DFT results

PET-OMAD-S (machine-learned potential) predicts that TiNb2WN4 (Pmm2) has a polycrystalline shear modulus in the Voigt-Reuss-Hill approximation of 170.1 GPa, a Young's modulus E in the Hill approximation of 429.1 GPa, a Voigt-Reuss-Hill Poisson ratio ν_VRH of 0.262, a polycrystalline longitudinal sound velocity of 7.323 km/s, a polycrystalline shear wave velocity of 4.161 km/s and a Debye temperature ΘD from the average sound velocity of 639.1 K.